At the EAM (force field) level, CoNi4Au3 (Cmmm, No. 65) shows a volume of 13.3 Å³ per atom.